| Compound | Symmetry | System | Functional | Remark | Result |
|---|---|---|---|---|---|
| polar orthorhombic HfO2 | Pca21 | vacancy–vacancy defect pair (V_O–V_O), most stable configuration of each charge state | HSE06 | the supercell may bias an open shell's anisotropy; not checked against measurements | strain derivative of the defect formation energy, dE_f/dε, for biaxial tension in the (001) plane, q = +1, EF at the VBM 33 meV/%; strain sensitivity of the charged-state formation energy at the VBM, q = +1, uniaxial tensile stress along [100], signed per unit tensile strain 10 meV/% |
| β-Si3N4 | - | Cd dopant on a Si site (Cd_Si), most stable configuration of each charge state | DD-r2SCAN | the spin is unsure; the supercell may bias an open shell's anisotropy; not checked against measurements | rate of change of formation energy with (001) in-plane biaxial tensile strain at charge 0 -402 meV/%; strain derivative of the defect formation energy for uniaxial stress along [100] (tensile strain positive), charge state 0, minimum over defect orientations -215 meV/%; strain sensitivity of the defect formation energy under [100] uniaxial tensile stress, signed maximum over orientations (q = 0) -26 meV/% |